1. alpha-alumina (No. 167), C_Al-Ca_Al complex, charge -1, spin 1/2, about C1 symmetry: DD-PBE0 on HSE06 geometries integrated spin density summed over all Al sites 0.03 electrons, integrated spin density summed over all C sites 0.71 electrons, integrated spin density summed over all Ca sites 0.00 electrons, integrated spin density summed over all O sites 0.26 electrons
2. wurtzite aluminum nitride, Pt_Al center, charge +2, spin 1/2, about Cs symmetry: DD-PBE0 on HSE06 geometries integrated spin density summed over all Al sites 0.05 electrons, integrated spin density summed over all N sites 0.55 electrons, integrated spin density summed over all Pt sites 0.41 electrons